First-principles data

Crystal & Case & Functional & Remark & Result \\
\hline
clean TiN(100) & MoO2Cl2 adsorbed on a full inhibitor layer of benzaldehyde (bound by benzaldehyde → benzaldehyde*; 2.2 per nm²), less one molecule per cell,, 1.78 nm² cell, gas at 10 Pa & transition-state theory on rev-vdW-DF2//r2SCAN+rVV10 & not checked against measurements; with estimated vibrations & common logarithm of the fraction of sites occupied by the intact molecule at equilibrium at 400 °C, disregarding reactions 0.0 \\
clean a-HfO2 surface & tricarbonyl(trimethylenemethane)ruthenium adsorbed on a full inhibitor layer of (dimethylamino)trimethylsilane (bound by SiMe3(NMe2) → SiC3H9* + C2H6N*; 0.8 per nm²), 1.19 nm² cell, gas at 10 Pa & transition-state theory on rev-vdW-DF2//r2SCAN+rVV10 & not checked against measurements; one patch of a glass that a learned potential made; with estimated vibrations & common logarithm of the fraction of sites occupied by the intact molecule at equilibrium at 250 °C, disregarding reactions -5.9 \\
bare W(110) & tricarbonyl(trimethylenemethane)ruthenium adsorbed on a full inhibitor layer of aniline (bound by aniline → C6H6N* + ½ H2; 2.7 per nm²), 1.48 nm² cell, gas at 10 Pa & transition-state theory on optB88-vdW//r2SCAN+rVV10 & not checked against measurements; with estimated vibrations & common logarithm of the fraction of sites occupied by the intact molecule at equilibrium at 250 °C, disregarding reactions -6.7 \\
clean (0001) surface of ruthenium & tricarbonyl(trimethylenemethane)ruthenium adsorbed on a full inhibitor layer of pinacolborane (bound by HBpin → BC6H12O2* + ½ H2; 2.5 per nm²), 1.57 nm² cell, gas at 10 Pa & transition-state theory on r2SCAN+rVV10 & not checked against measurements; with estimated vibrations & common logarithm of the fraction of sites occupied by the intact molecule at equilibrium at 250 °C, disregarding reactions -9.6 \\
SiO2(101) (α-cristobalite, 4.9 single SiOH/nm²) & (cyclopentadienyl)tris(dimethylamido)hafnium adsorbed, 1.63 nm² cell, gas at 10 Pa & transition-state theory on rev-vdW-DF2//r2SCAN+rVV10 & not checked against measurements & common logarithm of the fraction of sites occupied by the intact molecule at equilibrium at 250 °C, disregarding reactions -6.9 \\
wurtzite CoO(0001) with 5.7 bridging OH per nm² (a model of cobalt's native oxide) & tricarbonyl(trimethylenemethane)ruthenium adsorbed on a full inhibitor layer of aniline (bound by aniline + OH* → C6H6N* + H2O; 3.6 per nm²), 1.40 nm² cell, gas at 10 Pa & transition-state theory on optB88-vdW//r2SCAN+rVV10 & not checked against measurements; this method nearly closes the oxide's gap; with estimated vibrations & common logarithm of the fraction of sites occupied by the intact molecule at equilibrium at 250 °C, disregarding reactions -6.6 \\
bare c-TaN(100) (distorted) & butanal adsorbed, 1.54 nm² cell, gas at 10 Pa & transition-state theory on rev-vdW-DF2//r2SCAN+rVV10 & not checked against measurements; a bond of the adsorbed molecule is much longer than in the gas; its electronic state is in doubt; the ideal slab's distortion is peculiar to this cell & common logarithm of the fraction of sites occupied by the intact molecule at equilibrium at 250 °C, disregarding reactions 0.0 \\
hydroxylated rutile SnO2 (110) slab with 4.7 terminal OH/nm² and 4.7 bridging OH/nm² & (cyclopentadienyl)tris(dimethylamido)hafnium adsorbed, 1.29 nm² cell, gas at 10 Pa & transition-state theory on rev-vdW-DF2//r2SCAN+rVV10 & not checked against measurements; an electron probably moves on adsorption; sensitive to the slab's thickness & common logarithm of the fraction of sites occupied by the intact molecule at equilibrium at 250 °C, disregarding reactions -7.9 \\
clean (111) surface of rhodium & tetrakis(dimethylamido)hafnium adsorbed on a full inhibitor layer of aniline (bound by aniline → C6H6N* + ½ H2; 3.0 per nm²), less one molecule per cell,, 0.99 nm² cell, gas at 10 Pa & transition-state theory on rev-vdW-DF2//r2SCAN+rVV10 & not checked against measurements; its electronic state is in doubt; r2SCAN+rVV10's magnetism here may be an artefact; with estimated vibrations & common logarithm of the fraction of sites occupied by the intact molecule at equilibrium at 250 °C, disregarding reactions -8.1 \\
bare Mo(110) & diethylzinc adsorbed on a full inhibitor layer of butanethiol (bound by BuSH → C4H9S* + ½ H2; 5.9 per nm²), 1.54 nm² cell, gas at 10 Pa & transition-state theory on optB88-vdW//r2SCAN+rVV10 & not checked against measurements; with estimated vibrations & common logarithm of the fraction of sites occupied by the intact molecule at equilibrium at 250 °C, disregarding reactions -8.7 \\
Cl-passivated Si(100)-2×1 with each dimer atom bonded to one Cl & (cyclopentadienyl)tris(dimethylamido)hafnium adsorbed, 1.18 nm² cell, gas at 10 Pa & transition-state theory on optB88-vdW//r2SCAN+rVV10 & not checked against measurements; an electron probably moves on adsorption & common logarithm of the fraction of sites occupied by the intact molecule at equilibrium at 250 °C, disregarding reactions -7.9 \\
hydroxylated wurtzite ZnO(0001), with 5.6 bridging OH per nm² & tricarbonyl(trimethylenemethane)ruthenium adsorbed on a full inhibitor layer of (dimethylamino)trimethylsilane (bound by SiMe3(NMe2) + H* → SiC3H9* + C2H7N; 2.8 per nm²), 1.44 nm² cell, gas at 10 Pa & transition-state theory on rev-vdW-DF2//r2SCAN+rVV10 & not checked against measurements; the polar slab has an unscreened field; with estimated vibrations & common logarithm of the fraction of sites occupied by the intact molecule at equilibrium at 250 °C, disregarding reactions -11.3 \\
amorphous Al2O3 with 7.2 OH per nm² & MoO2Cl2 adsorbed on a full inhibitor layer of pinacolborane (bound by HBpin + H* → BC6H12O2* + H2; 2.7 per nm²), less one molecule per cell,, 1.11 nm² cell, gas at 10 Pa & transition-state theory on HSE06-D3(BJ)//r2SCAN+rVV10 & not checked against measurements; one patch of a glass that a learned potential made; the slab has a lower form; with estimated vibrations & common logarithm of the fraction of sites occupied by the intact molecule at equilibrium at 400 °C, disregarding reactions -2.1 \\
4H-SiC(0001) slab with every top-layer silicon atom terminated by one hydrogen atom & MoCl5 adsorbed, 0.98 nm² cell, gas at 10 Pa & transition-state theory on r2SCAN+rVV10 & not checked against measurements; on the hexagonally stacked one of this polytype's two terraces & common logarithm of the fraction of sites occupied by the intact molecule at equilibrium at 250 °C, disregarding reactions -10.0 \\
clean (100) surface of copper & bis(ethylcyclopentadienyl)ruthenium adsorbed on a full inhibitor layer of butanethiol (bound by BuSH → C4H9S* + ½ H2; 5.9 per nm²), 1.01 nm² cell, gas at 10 Pa & transition-state theory on optB88-vdW//r2SCAN+rVV10 & not checked against measurements; crowded by its periodic images; with estimated vibrations & common logarithm of the fraction of sites occupied by the intact molecule at equilibrium at 250 °C, disregarding reactions -6.1 \\
β-Si3N4(0001) (surface coverage per nm²: 6.0 Cl, 6.0 NH) & tricarbonyl(2,3-dimethylbutadiene)ruthenium adsorbed, 1.50 nm² cell, gas at 10 Pa & transition-state theory on optB88-vdW//r2SCAN+rVV10 & not checked against measurements & common logarithm of the fraction of sites occupied by the intact molecule at equilibrium at 250 °C, disregarding reactions -8.9 \\
clean (111) surface of platinum & H2O adsorbed on a full inhibitor layer of pyridine (bound by pyridine → C5H4N* + ½ H2; 4.2 per nm²), 1.67 nm² cell, gas at 10 Pa & transition-state theory on rev-vdW-DF2//r2SCAN+rVV10 & r2SCAN+rVV10 missed its lab check on layers' densities and losses & common logarithm of the fraction of sites occupied by the intact molecule at equilibrium at 250 °C, disregarding reactions -8.4 \\